| formula | system | method | remark | result |
|---|---|---|---|---|
| thermal ALD of Al3Ti on Al-terminated Al3Ti(110) from Ti(N(CH3)2)3Cp, then AlH(CH3)2 | doses: 10 Pa for 2 s then 100 Pa for 10 s, with 5 s purges | a mean-field microkinetic model on RPBE//rev-vdW-DF2 (worse than guessing on published processes) | this model missed its lab check; the model has no sink for the precursor's carbon, so any that stays limits growth; the cycles deposit an excess of the co-reactant's metal, with solid Al4C3 favoured; the co-reactant alone keeps depositing its own metal | net growth per cycle (GPC) of Al at 200 °C 11000 atoms/nm²; net growth per cycle (GPC) of Ti at 200 °C 0.00 atoms/nm² |
| CoAl thermal ALD (CpCo(CO)2 → Al(CH$_3$)$_2$Cl → H$_2$) on Al/Co-terminated CoAl(110) | doses: 10 Pa for 2 s then 100 Pa for 10 s then 100 Pa for 10 s, with 5 s purges | a mean-field microkinetic model on optB88-vdW//rev-vdW-DF2 (worse than guessing on published processes) | this model missed its lab check; the model has no sink for the precursor's carbon, so any that stays limits growth; no growth of CoAl, with solid C favoured; that may be false, as this functional puts deposition too far uphill; not yet steady | net growth per cycle (GPC) of Al at 200 °C 0.0079 atoms/nm²; net growth per cycle (GPC) of Co at 200 °C 0.0079 atoms/nm²; net growth per cycle (GPC) of Al at 300 °C 0.00 atoms/nm²; net growth per cycle (GPC) of Co at 300 °C 0.00 atoms/nm² |
| thermal ALD of RuAl on Al-terminated RuAl(100) from [RuCl2(CO)3]2, then Al(C2H5)3 | doses: 10 Pa for 2 s then 100 Pa for 10 s, with 5 s purges | a mean-field microkinetic model on r²SCAN+rVV10//rev-vdW-DF2 (worse than guessing on published processes) | this model missed its lab check; growth from the precursor alone may be false; the model has no sink for the precursor's carbon, so any that stays limits growth; no growth of RuAl, with solid C favoured; that may be false, as this functional puts deposition too far uphill; the co-reactant alone keeps depositing its own metal | net growth per cycle (GPC) of Al at 200 °C 0.00 atoms/nm²; net growth per cycle (GPC) of Ru at 200 °C 0.00 atoms/nm²; net growth per cycle (GPC) of Al at 300 °C 0.00 atoms/nm²; net growth per cycle (GPC) of Ru at 300 °C 0.00 atoms/nm² |